Relaxed structures from a DFT study of gaseous SiCl3(hfac); name: trichloro(hexafluoroacetylacetonato)silane

They can include metastable forms and fragments. An ion may have rearranged or come apart. Learned potentials proposed many of the starting structures.

The neutral form of SiCl3(hfac) (5 C, 3 Cl, 6 F, 1 H, 2 O and 1 Si atoms, singlet), relaxed in ωB97X-D3(BJ):
18
pbc="F F F"
Si -1.738 -1.809 0.771
Cl -1.468 -3.546 -0.189
Cl -3.662 -1.688 1.367
Cl -0.541 -1.61 2.38
F -0.992 2.932 0.05
C -1.688 1.788 -0.01
F -2.403 1.672 1.122
F -2.547 1.872 -1.035
C -0.776 0.572 -0.17
O -1.477 -0.564 -0.27
C 0.56 0.691 -0.236
C 1.463 -0.463 -0.414
C 2.952 -0.081 -0.645
F 3.063 0.664 -1.762
F 3.398 0.659 0.389
F 3.724 -1.154 -0.767
O 1.14 -1.625 -0.397
H 0.993 1.69 -0.184

The cation of SiCl3(hfac) (5 C, 3 Cl, 6 F, 1 H, 2 O and 1 Si atoms, charge +1, doublet), relaxed in ωB97X-D3(BJ):
18
pbc="F F F"
Si 0.514 1.656 1.176
Cl 0.098 3.58 0.513
Cl -0.506 2.77 2.857
Cl 2.218 1.252 2.119
F 1 0.817 -3.231
C 1.471 -0.108 -2.395
F 1.247 -1.319 -2.897
F 2.776 0.069 -2.215
C 0.747 0.053 -1.035
O 1 1.153 -0.443
C -0.136 -0.917 -0.542
C -0.831 -0.623 0.608
C -1.917 -1.556 1.186
F -3.083 -0.912 1.173
F -2.009 -2.664 0.457
F -1.594 -1.87 2.439
O -0.681 0.464 1.314
H -0.314 -1.844 -1.085

The anion of SiCl3(hfac) (5 C, 3 Cl, 6 F, 1 H, 2 O and 1 Si atoms, charge -1, doublet), relaxed in ωB97X-D3(BJ):
18
pbc="F F F"
Si -0.971 -1.838 0.413
Cl -1.051 -3.47 -0.9
Cl -2.925 -2.363 1.214
Cl -0.058 -2.012 2.292
F -1.044 3.201 -0.026
C -1.774 2.06 0.019
F -2.522 2.115 1.143
F -2.648 2.117 -1.017
C -0.9 0.843 -0.036
O -1.599 -0.304 0.054
C 0.477 0.9 -0.17
C 1.187 -0.287 -0.299
C 2.678 -0.327 -0.492
F 3.03 -0.936 -1.649
F 3.216 0.917 -0.526
F 3.312 -1 0.495
O 0.608 -1.478 -0.321
H 0.987 1.861 -0.195

The neutral form of SiCl2(hfac) (5 C, 2 Cl, 6 F, 1 H, 2 O and 1 Si atoms, doublet), relaxed in ωB97X-D3(BJ):
17
pbc="F F F"
Si 0.743 -0.18 2.035
Cl -0.364 0.392 3.606
Cl 2.511 -0.886 2.658
F 2.029 2.655 -1.05
C 0.708 2.422 -0.95
F 0.17 3.464 -0.287
F 0.193 2.41 -2.191
C 0.432 1.121 -0.24
O 0.969 1.083 1.011
C -0.287 0.069 -0.786
C -0.512 -1.109 -0.093
C -1.278 -2.285 -0.641
F -0.514 -3.393 -0.678
F -1.711 -2.037 -1.889
F -2.351 -2.57 0.121
O -0.05 -1.328 1.169
H -0.687 0.173 -1.794

The cation of SiCl2(hfac) (5 C, 2 Cl, 6 F, 1 H, 2 O and 1 Si atoms, charge +1, singlet), relaxed in ωB97X-D3(BJ):
17
pbc="F F F"
Si 0.074 -1.074 -1.966
Cl 1.057 -0.319 -3.493
Cl -0.829 -2.797 -2.248
F -2.036 2.611 -0.93
C -2.151 1.655 -0.012
F -2.079 2.186 1.204
F -3.309 1.021 -0.161
C -0.999 0.642 -0.22
O -1.031 0.065 -1.379
C -0.034 0.401 0.751
C 0.979 -0.513 0.486
C 2.096 -0.835 1.509
F 1.912 -0.135 2.623
F 2.056 -2.136 1.783
F 3.268 -0.521 0.966
O 1.096 -1.175 -0.621
H -0.07 0.923 1.707

The anion of SiCl2(hfac) (5 C, 2 Cl, 6 F, 1 H, 2 O and 1 Si atoms, charge -1, singlet), relaxed in ωB97X-D3(BJ):
17
pbc="F F F"
Si 0.284 -0.335 2.025
Cl -0.847 -2.009 2.358
Cl 1.122 0.181 3.808
F 1.856 -2.67 -1.09
C 1.907 -1.311 -1.314
F 3.253 -1.038 -1.242
F 1.556 -1.139 -2.616
C 1.082 -0.508 -0.414
O 1.46 -0.645 0.96
C -0.042 0.217 -0.77
C -0.885 0.891 0.096
C -2.106 1.605 -0.27
F -3.261 1.09 0.276
F -2.305 1.617 -1.614
F -2.136 2.921 0.13
O -0.643 0.884 1.507
H -0.295 0.248 -1.831
